{"compound": "MFM capacitor at V = 0 (film: Pca21 Hf₀.₅Zr₀.₅O₂ (001), both electrodes: W (110))", "system": "8 cation planes thick, ordered alloy, bcc W strained to fit the film, abrupt single-domain model, polarization counted from cubic fluorite, with 1/2 H added for each outermost cation at its top interface, polarized toward the top interface", "method": "TASK on r²SCAN+rVV10 geometries", "remark": "not checked against measurements", "shift of the top interface's electron barrier from the stoichiometric interface's [eV]": -0.16}
{"compound": "wurtzite Al₀.₆₇Sc₀.₃₃N(0001) capacitor with short-circuited Pt(111) electrodes", "system": "8 cation planes thick, ordered alloy with zigzag chains of the rarer cation, fcc Pt strained to fit the film, abrupt single-domain model, with 1/3 N added for each outermost cation at its top interface, polarized away from the top interface", "method": "r²SCAN+rVV10", "remark": "not checked against measurements", "shift of the top interface's electron barrier from the stoichiometric interface's [eV]": 0.40}
{"compound": "MFM capacitor at V = 0 (film: Pca21 Hf₀.₅Zr₀.₅O₂ (111), both electrodes: Ru (0001))", "system": "6 cation planes thick, ordered alloy, hcp Ru strained to fit the film, abrupt single-domain model, polarization counted from cubic fluorite, with 1/2 H added for each outermost cation at its top interface, polarized away from the top interface", "method": "RPBE on r²SCAN+rVV10 geometries", "remark": "not checked against measurements", "shift of the top interface's electron barrier from the stoichiometric interface's [eV]": 0.06}
{"compound": "a shorted capacitor of polar (Pca21) Hf0.5Zr0.5O2 (001) between Ti-ended TiN(111) electrodes", "system": "8 cation planes thick, ordered alloy, rock-salt TiN strained to fit the film, abrupt single-domain model, polarization counted from cubic fluorite, with 1/2 F added for each outermost cation at its top interface, polarized toward the top interface", "method": "RPBE on r²SCAN+rVV10 geometries", "remark": "not checked against measurements; sensitive to spin; the reference film became distorted at an interface", "shift of the top interface's electron barrier from the stoichiometric interface's [eV]": 0.22}